Task: estimate the PBEsol result for Pb3Ge2Sn in I-4m2 (ε_biax = -2.25% in the (001) plane, all other strains zero).
Answer: calculated energy band gap 0.00 eV

Task: estimate the HSEsol result for TaSrH7 in P21/m (under 9 GPa pressure).
Answer: calculated energy band gap 1.81 eV

Q: What does SCAN0 give for silicon(IV) selenide in P-3m1 (uniaxial [11-20] strain of -2%)?
A: The calculated energy band gap is 1.83 eV.
Measurements on unstrained SiSe2 (phase not stated) find a band gap of 2.4 eV.

Task: estimate the HSE06+D3(BJ) result for AgSe2O5 in C2/c (biaxially strained by -4.5% in the (001) plane).
Answer: calculated energy band gap 0.00 eV